DFT results

## Cs₂Y₂MgCdSe₆ [Amm2]
GGA-PBEsol results
shear sound speed (polycrystalline): 1.789 km/s
elastic Debye temperature θ_D: 189.0 K

## ZrV₂NbN₄ [P4/mmm]
GGA-PBEsol results
remark: not the ground state
shear sound speed (polycrystalline): 4.659 km/s
elastic Debye temperature θ_D: 716.6 K

## MgYAgAu [I4/mmm]
PET-OMAD-S (machine-learned potential) results
shear sound speed (polycrystalline): 1.812 km/s
elastic Debye temperature θ_D: 222.6 K

## AlNbO₄ (aluminum niobate) [Cmmm]
GGA-PBEsol results
shear sound speed (polycrystalline): 4.920 km/s
elastic Debye temperature θ_D: 749.4 K

## Hf₆W₃Pd₂Au [Cmmm]
PET-MAD-S 1.6 (machine-learned potential) results
shear sound speed (polycrystalline): 1.863 km/s
elastic Debye temperature θ_D: 236.1 K

## Sr₂ThLi₂Te₅ [C2/m]
GGA-PBEsol results
shear sound speed (polycrystalline): 1.707 km/s
elastic Debye temperature θ_D: 180.2 K

## K2CdBr2Cl2 [C2/m]
vdW-DF2 results
shear sound speed (polycrystalline): 1.656 km/s
elastic Debye temperature θ_D: 173.0 K

## Mg₂Ge₂PSb₃ [C2]
HSE06 results
shear sound speed (polycrystalline): 2.368 km/s
elastic Debye temperature θ_D: 257.1 K

## LiAl₂TaO₆ [Pnnm]
GGA-PBEsol results
shear sound speed (polycrystalline): 4.318 km/s
elastic Debye temperature θ_D: 667.3 K

## Al₇P₅As₂ [R3m]
GGA-PBEsol results
shear sound speed (polycrystalline): 3.976 km/s
elastic Debye temperature θ_D: 476.8 K

## PbSn₂ZnS₄ [Cm]
GGA-PBEsol results
shear sound speed (polycrystalline): 1.814 km/s
elastic Debye temperature θ_D: 208.6 K

## ZnCdGa4O8 [C2/m]
HISS results
shear sound speed (polycrystalline): 3.677 km/s
elastic Debye temperature θ_D: 557.5 K

## Ba₃Sr₅Si₁₆ [Pm]
PET-OMAD-S (machine-learned potential) results
shear sound speed (polycrystalline): 2.342 km/s
elastic Debye temperature θ_D: 262.1 K

## BaSrAgAuO4 [P-1]
SevenNet-l3i5 (machine-learned potential) results
shear sound speed (polycrystalline): 1.924 km/s
elastic Debye temperature θ_D: 247.2 K

## CuAu₃In₈ [Pm3̄m]
PET-OMAD-S (machine-learned potential) results
shear sound speed (polycrystalline): 1.408 km/s
elastic Debye temperature θ_D: 167.2 K

## Al₄P₃As [I4̄2m]
GGA-PBEsol results
shear sound speed (polycrystalline): 4.026 km/s
elastic Debye temperature θ_D: 483.4 K

## TaV3Sn4 [Amm2]
PET-OMat-S (machine-learned potential) results
shear sound speed (polycrystalline): 2.294 km/s
elastic Debye temperature θ_D: 278.7 K

## Be₂Zn₄S₂TeSe₃ [C2]
GGA-PBEsol results
shear sound speed (polycrystalline): 2.655 km/s
elastic Debye temperature θ_D: 323.8 K

## AlSn₃Cu₂ [Fmm2]
PET-OMat-S (machine-learned potential) results
shear sound speed (polycrystalline): 1.626 km/s
elastic Debye temperature θ_D: 201.6 K

## Mg₂Ge₄Te₂SSe₃ [Cm]
GGA-PBEsol results
shear sound speed (polycrystalline): 2.187 km/s
elastic Debye temperature θ_D: 255.8 K

## MgZn₃Ge₂O₈ [R3̄m]
rigid-ion Morse (force field) results
shear sound speed (polycrystalline): 3.938 km/s
elastic Debye temperature θ_D: 604.4 K

## Sr₃CaZn₂N₃Cl₃ [Cm]
GGA-PBEsol results
shear sound speed (polycrystalline): 2.526 km/s
elastic Debye temperature θ_D: 313.7 K

## In₂AlBSb₄ [P4̄2m]
GGA-PBEsol results
shear sound speed (polycrystalline): 2.209 km/s
elastic Debye temperature θ_D: 240.4 K

## NaLi₂Zr₃Rh₃Sn₃ [Imm2]
HISS results
shear sound speed (polycrystalline): 3.097 km/s
elastic Debye temperature θ_D: 400.4 K